Calculated properties

freestanding Hf0.5Zr0.5O2 membrane with (112) faces and 3 cation layers, derived from the tetragonal P42/nmc polymorph, clean symmetry-constrained slab with alternating Hf and Zr planes, indexed to a 3.6 Å × 3.6 Å × 5.2 Å cell by r2SCAN+rVV10 (remark: not checked against measurements; keeps its phase only while its symmetry is held) -> tensile (+) or compressive (−) surface stress along the cell's 5.06 Å axis -3.24 N/m, tension-positive surface stress at right angles to the cell's 5.06 Å side 4.40 N/m, abs. shear surface stress (along the 5.06 Å cell axis) 0.01 N/m
a free-standing (001) film of 3 cation layers cut from polar orthorhombic (Pca21) ZrO2, polar axis c, with 2 H2O taken up on each face and 1 × (H⁺ taken off on the positive face and H⁺ added on the negative face) per 27 Å² cell by r2SCAN+rVV10 (remark: not checked against measurements) -> tensile (+) or compressive (−) surface stress along the cell's 5.06 Å axis 0.08 N/m, tension-positive surface stress at right angles to the cell's 5.06 Å side -1.16 N/m, abs. shear surface stress (along the 5.06 Å cell axis) 1.02 N/m